First-principles data

| Formula | Case | Theory | Remark | Result |
|---|---|---|---|---|
| adsorbed NH on the Hf/N-terminated (100) surface of HfN | 1.03 nm² surface supercell | r2SCAN+rVV10//rev-vdW-DF2 | not checked against measurements; at best metastable in rev-vdW-DF2; the program warned about an electronic state; may be far too high, as forms that rebuild the surface were set aside | adlayer formation energy per adsorbate at 5.8/nm², with gaseous NH$_3$ and H$_2$ as reference states -0.41 eV |
| adsorbed CHC on the Co/Si-terminated (110) surface of CoSi$_2$ | 1.21 nm² surface supercell | rev-vdW-DF2 | not checked against measurements | adlayer formation energy per adsorbate at 0.8/nm², with gaseous CH$_4$ and H$_2$ as reference states 3.12 eV; adlayer formation energy per adsorbate at 3.3/nm², with gaseous CH$_4$ and H$_2$ as reference states 3.19 eV; adlayer formation energy per adsorbate at 4.9/nm², with gaseous CH$_4$ and H$_2$ as reference states 3.29 eV; adlayer formation energy per adsorbate at 6.6/nm², with gaseous CH$_4$ and H$_2$ as reference states 3.42 eV |